Simulation summary

vdW-DF-cx predicts that a neutral $\mathrm{Pd_{Sb}}$ center (9-fold site) in hexagonal Pd$_{6}$Sb$_{4}$Sr (P$\bar{6}$m2, No. 187) (33-atom supercell) has an electronic density of states near the Fermi level (within about 0.4 eV) of 0.544 states/eV per atom. HSEsol predicts that a neutral $\mathrm{V_{Fe}}$ center in orthorhombic F$_{7}$FeNa$_{2}$Ni (Imma, No. 74) (44-atom supercell) (remark: not the ground state) has a net μ$_{spin}$ per cell of 20 Bohr magnetons and a maximum local spin moment of 4.255 Bohr magnetons.